DFT-r2SCAN predicts that a Si dangling bond (backed by three Si) with added SH near the interface of SiO2 on Si0.75Ge0.25(001) strained to Si (d$_{int}$ = 0.8 Å (in Si$_{0.75}$Ge$_{0.25}$, from interface #2)) (remark: one site in one model; shallow levels aren't counted; a lower structure may be missing; its depth differs with its charge) has a stable charge from the valence band maximum to the conduction band minimum of Si$_{0.75}$Ge$_{0.25}$ of 0.00 e.